triclinic SnS3 in No. 1 by r2SCAN+rVV10 => density 3.63 g/cm³, energy above competing phases 12 meV/atom, cohesive energy 3.55 eV/atom
monoclinic W2Ga2Al2Si in No. 12 by r2SCAN meta-GGA => density 9.51 g/cm³, energy above competing phases 116 meV/atom, cohesive energy 4.84 eV/atom, states at Fermi level 0.05 per eV per atom
tetragonal FeCo5Pd2N2 in No. 139 by r2SCAN meta-GGA => density 8.96 g/cm³, energy above competing phases 11 meV/atom, cohesive energy 4.66 eV/atom, states at Fermi level 0.78 per eV per atom
triclinic Ba5CAs2 in No. 1 by r2SCAN meta-GGA => density 4.41 g/cm³, energy above competing phases 21 meV/atom, cohesive energy 3.80 eV/atom
orthorhombic Sn(OH)Br in No. 62 by r2SCAN+rVV10 => density 4.85 g/cm³, energy above competing phases 10 meV/atom, cohesive energy 3.61 eV/atom
MgTaSbO6 in Pbcn by r2SCAN+rVV10 => density 7.05 g/cm³, energy above competing phases 10 meV/atom, cohesive energy 5.93 eV/atom
AgMn3F8 in P-1 by r2SCAN+U => density 4.73 g/cm³, energy above competing phases 17 meV/atom
rhombohedral BaAlRhO4 in No. 166 by r2SCAN meta-GGA => density 5.41 g/cm³, energy above competing phases 123 meV/atom, cohesive energy 5.53 eV/atom
Mn4SiSe2 in I4/mmm by r2SCAN meta-GGA => density 4.53 g/cm³, energy above competing phases 127 meV/atom, cohesive energy 3.79 eV/atom
cubic AsTeCl in No. 216 by r2SCAN+rVV10 => density 4.72 g/cm³, cohesive energy 2.63 eV/atom
monoclinic Nb8Si in No. 12 by r2SCAN meta-GGA => density 8.11 g/cm³, energy above competing phases 3 meV/atom, cohesive energy 6.45 eV/atom, states at Fermi level 0.99 per eV per atom
Rb3Y2(AsO4)3 in C2, no spin by r2SCAN meta-GGA => density 4.52 g/cm³, cohesive energy 4.97 eV/atom
monoclinic HfW2O6 in No. 14 by r2SCAN meta-GGA => density 10.22 g/cm³, energy above competing phases 36 meV/atom, cohesive energy 7.00 eV/atom, states at Fermi level 0.11 per eV per atom
monoclinic BVO in No. 14 by r2SCAN meta-GGA => density 6.98 g/cm³, energy above competing phases 56 meV/atom, cohesive energy 5.11 eV/atom; vs experiment: BiVO4 (pucherite, Pbcn): density = 6.69 g/cm³
orthorhombic AuSbS3 in No. 47 by r2SCAN+rVV10 => density 5.83 g/cm³, energy above competing phases 214 meV/atom, cohesive energy 3.15 eV/atom, states at Fermi level 0.36 per eV per atom
PtWCl6 in P-3 by r2SCAN+rVV10 => density 5.38 g/cm³, energy above competing phases 79 meV/atom, cohesive energy 3.70 eV/atom, states at Fermi level 0.23 per eV per atom